First-principles data

Compound	Space group	Case	Theory	Result
rhombohedral BaTiNi2Sb2	R3m	[0001] axis strained uniaxially by +2%	GGA-PBE	density of states within about 0.2 eV of the Fermi level 0.488 states/eV per atom
rhombohedral AlIr	R-3m	in the AlCu lattice	GGA-PBE	density of states within about 0.2 eV of the Fermi level 0.457 states/eV per atom; mean Fermi velocity 7.652 10⁵ m/s
hexagonal SbNbTe4	P-6m2	[1-100] axis strained uniaxially by -1.2%	r2SCAN meta-GGA	density of states within about 0.2 eV of the Fermi level 0.828 states/eV per atom
tetragonal NiCu2Ru	P4/mmm	-	GGA-PBE	density of states within about 0.2 eV of the Fermi level 1.448 states/eV per atom; spin polarisation near the Fermi level -44.30 %; largest spin moment on one atom 0.803 μB; Drude plasma energy (mean over directions) 4.571 eV; Drude plasma energy (in the basal plane) 4.812 eV; Drude plasma energy (along c) 4.044 eV